TlAlSe2 (I4/mcm, No. 140), CB electrons | r²SCAN with spin–orbit coupling (remark: The undoped crystal's own electrons and holes change the coefficient by 10 μV/K or more up to 10¹⁸ per cm³ at 900 K, and the second set's often at heavier doping and lower temperature too. Those values hang on the gap, and on giving electrons and holes the same relaxation time. r2SCAN usually makes a gap too narrow. HSE06 gives these bands a gap of 0.79 eV) | Seebeck coefficient S at T = 900 K and doping concentration 1e+18 cm⁻³: -266 μV/K | Seebeck coefficient S at T = 900 K and doping concentration 1e+19 cm⁻³: -308 μV/K | Seebeck coefficient S at T = 900 K and doping concentration 1e+20 cm⁻³: -149 μV/K
Sr2PtTeO6 (C2/m, No. 12), CB electrons | r²SCAN with spin–orbit coupling | Seebeck coefficient S at T = 900 K and doping concentration 1e+18 cm⁻³: -796 μV/K | Seebeck coefficient S at T = 900 K and doping concentration 1e+19 cm⁻³: -597 μV/K | Seebeck coefficient S at T = 900 K and doping concentration 1e+20 cm⁻³: -399 μV/K | Seebeck coefficient S at T = 900 K and doping concentration 1e+21 cm⁻³: -202 μV/K
CsMgH3 (R-3m, No. 166), p-type carriers | r²SCAN with spin–orbit coupling | Seebeck coefficient S at T = 900 K and doping concentration 1e+18 cm⁻³: 768 μV/K | Seebeck coefficient S at T = 900 K and doping concentration 1e+19 cm⁻³: 570 μV/K | Seebeck coefficient S at T = 900 K and doping concentration 1e+20 cm⁻³: 371 μV/K | Seebeck coefficient S at T = 900 K and doping concentration 1e+21 cm⁻³: 176 μV/K
BiAsTe3 (P21/m), electrons | r²SCAN with spin–orbit coupling (remark: The undoped crystal's own electrons and holes change the coefficient by 10 μV/K or more up to 10¹⁸ per cm³ at 300 K, up to 10¹⁹ at 600 K and up to 10²⁰ at 900 K, and the second set's often at heavier doping and lower temperature too. Those values hang on the gap, and on giving electrons and holes the same relaxation time. r2SCAN usually makes a gap too narrow. HSE06 gives these bands a gap of 0.40 eV) | Seebeck coefficient S at T = 900 K and doping concentration 1e+18 cm⁻³: -67 μV/K | Seebeck coefficient S at T = 900 K and doping concentration 1e+19 cm⁻³: -87 μV/K | Seebeck coefficient S at T = 900 K and doping concentration 1e+20 cm⁻³: -173 μV/K | Seebeck coefficient S at T = 900 K and doping concentration 1e+21 cm⁻³: -65 μV/K